Computed values

A sheet of GeBi2Te4 was studied in WC, where its E_vac − E_CBM equals 4.25 eV. Within DFT (PBEsol), a 2D form of cadmium difluoride is found to have an E_vac − E_CBM of 4.90 eV. Within DFT (PBE), a 2D form of Zr3S2Se4 (on the lattice of Sn3S2Se4) (remark: doubtful) is found to have an E_vac − E_CBM of 5.06 eV. Within DFT-LDA, a 2D form of BiSbSeTe2 (remark: doubtful) is found to have an E_vac − E_CBM of 4.42 eV. Within r2SCAN meta-GGA, a 2D form of germanium(II) selenide (+1% biaxial strain in its plane) (remark: doubtful) is found to have an E_vac − E_CBM of 3.32 eV. Within DFT (PBE), a 2D form of VAsBr (+1% biaxial strain in its plane) (remark: doubtful: the smearing may have much effect on the result) is found to have an E_vac − E_CBM of 4.00 eV. A 2D form of WMo3SSe7 (-2% biaxial strain in its plane) was studied in LAK (remark: doubtful), where its E_vac − E_CBM equals 3.85 eV. A sheet of SnSe was studied in HSE06@PBE, where its E_vac − E_CBM equals 3.17 eV. Within rSCAN, a 2D form of plumbous oxide (+1.5% uniaxial strain in its plane, at right angles to a shortest lattice vector) is found to have an E_vac − E_CBM of 1.92 eV. A sheet of Zr2Se3S3 (-1% biaxial strain in its plane) was studied in DFT-LDA (remark: doubtful), where its E_vac − E_CBM equals 5.06 eV. A 2D form of diantimony trisulfide (+2% biaxial strain in its plane) was studied in PW91, where its E_vac − E_CBM equals 4.92 eV. Within HSE06 hybrid DFT, a 2D form of ScSbSe3 (remark: doubtful) is found to have an E_vac − E_CBM of 3.69 eV. A 2D form of SnSSe was studied in DFT (PBE) (remark: doubtful), where its E_vac − E_CBM equals 5.43 eV. A sheet of AlIn4GaS6 was studied in DFT (PBEsol) (remark: doubtful), where its E_vac − E_CBM equals 4.36 eV. A 2D form of AuHO2 (+1.5% uniaxial strain along a shortest lattice vector) was studied in r2SCAN meta-GGA (remark: doubtful), where its E_vac − E_CBM equals 5.16 eV. A 2D form of ScSbSe2Te (+2% biaxial strain in its plane) was studied in HSEsol (remark: doubtful), where its E_vac − E_CBM equals 5.07 eV. A 2D form of SnScSbSe4 was studied in DFT (PBE) (remark: doubtful), where its E_vac − E_CBM equals 4.09 eV. A 2D form of hafnium nitride bromide was studied in DFT (PBE), where its E_vac − E_CBM equals 4.25 eV. Within r2SCAN meta-GGA, a 2D form of InGaSSe (+0.5% biaxial strain in its plane) (remark: doubtful) is found to have an E_vac − E_CBM of 4.41 eV. A 2D form of gallium monosulfide (on the lattice of GaSe) was studied in rev-vdW-DF2, where its E_vac − E_CBM equals 4.80 eV. Within r2SCAN meta-GGA, a 2D form of Sb2Ge3O9 (+1.5% uniaxial strain in its plane, at right angles to a shortest lattice vector, other dimensions held) is found to have an E_vac − E_CBM of 2.02 eV. A sheet of Mo2SSe3 (-1.6% biaxial strain in its plane) was studied in DFT (PBEsol) (remark: doubtful), where its E_vac − E_CBM equals 4.02 eV. Within DFT-LDA, a 2D form of ordered Hf0.5Zr0.5S2 is found to have an E_vac − E_CBM of 5.72 eV. A sheet of WSeTe (+1% biaxial strain in its plane) was studied in HSE06 hybrid DFT (remark: doubtful), where its E_vac − E_CBM equals 3.81 eV. A 2D form of V2MoReSeS7 (on the lattice of W2MoReSeS7) was studied in HSEsol (remark: doubtful), where its E_vac − E_CBM equals 4.85 eV. Within HSE06 hybrid DFT, a 2D form of SnGeS2Se2 (remark: doubtful) is found to have an E_vac − E_CBM of 5.15 eV. Within SCAN, a 2D form of BeAl2S4 is found to have an E_vac − E_CBM of 3.16 eV. A 2D form of GeSb2Se2Te2 (+1.2% biaxial strain in its plane) was studied in r2SCAN meta-GGA (remark: doubtful: the k-points may have missed a band edge, or a crossing of bands), where its E_vac − E_CBM equals 3.97 eV. A 2D form of germanium(II) sulfide (-1.2% uniaxial strain in its plane, at right angles to a shortest lattice vector) was studied in HSEsol, where its E_vac − E_CBM equals 3.03 eV. A 2D form of WCrO6 was studied in DFT (PBE) (remark: doubtful), where its E_vac − E_CBM equals 6.91 eV. Within HSE06@PBE, a sheet of WMoS4 is found to have an E_vac − E_CBM of 3.61 eV. Within DFT (PBEsol), a 2D form of ordered GaTe0.5Se0.5 (+2% biaxial strain in its plane) (remark: doubtful) is found to have an E_vac − E_CBM of 4.45 eV.